Simulation summary

formula, symmetry, case, theory, remark, defect formation energy [eV]
FePd2Ni, P2/m, "neutral Ni_Pd (next to 4 Fe, 2 Ni and 6 Pd), 32-atom cell, from the pure elements", DFT-LDA, doubtful: it includes the strain energy of another functional's geometry, 0.27
InGa2AsSb2, Pm, "neutral V_In (next to 1 As and 3 Sb), 24-atom cell, from the pure elements", PET-OMat-S (machine-learned potential), -, 1.96
Ta3V3Rh2, R32, "neutral v_Ta, 32-atom cell, from the pure elements", HSE, doubtful: it includes the strain energy of another functional's geometry, 4.32
Bi5SbTe9, P3m1, "neutral Sb_i, 45-atom cell, from the pure elements", PET-MAD-S 1.6+D3(BJ) (machine-learned potential), -, 1.61
HfMn3Pt12, P4/mmm, "neutral Pt vacancy (site 2 of 5), 32-atom cell, from the pure elements", SevenNet-l3i5 (machine-learned potential), -, 1.61
YPd4P2, P4_2/mnm, "neutral Y_i, 28-atom cell, from the pure elements", optB88-vdW, doubtful: it includes the strain energy of another functional's geometry, 4.32
TiMo6Co, C2/m, "neutral V_Mo (next to 2 Co, 10 Mo and 2 Ti), 24-atom cell, from the pure elements", HSE, doubtful: it includes the strain energy of another functional's geometry, 3.34
MgPt9Al2, P4/mmm, "neutral V_Pt (site 1 of 4), 48-atom cell, from the pure elements", OFR2, doubtful: it includes the strain energy of another functional's geometry, 1.96
BaAu3Ga2, P6/mmm, "neutral Au vacancy, 36-atom cell, from the pure elements", PET-OMat-S (machine-learned potential), -, 0.74
Ti2Pt9Ge, P4/mmm, "neutral Ti_Pt (site 2 of 4), 24-atom cell, from the pure elements", r2SCAN+D3(BJ)-ATM, -, 0.00
Al3B2N5, R3m, "neutral V_N (site 2 of 5), 40-atom cell, from the pure elements", r²SCAN, -, 4.52
Cd4Hg3Te7, P1, "neutral V_Hg (site 3 of 3), 28-atom cell, from the pure elements", HSE, doubtful: it includes the strain energy of another functional's geometry, 2.64
Nb4CoAs, P4/mcc, "neutral Co vacancy, 24-atom cell, from the pure elements", r²SCAN, -, 2.59
Ta3Mo, I4/mmm, "neutral Ta_Mo, 32-atom cell, Mo-rich", GGA-PBEsol, -, 0.43
In2TiO5, Cmcm, "neutral V_Ti, 32-atom cell, from the pure elements", HSE, -, 12.83
YCo2Zn, R3m, "neutral Zn_Co (site 1 of 2), 32-atom cell, from the pure elements", r²SCAN, -, 0.27